Compound & Symmetry & Method & Thermal pressure at 300 K (a) [MPa/K] & Thermal pressure at 300 K (b) [MPa/K] & Thermal pressure at 300 K (c) [MPa/K] \\
\hline
ditungsten nitride & No. 194 & DFT (r2SCAN) & 5.7 & 5.7 & 4.0 \\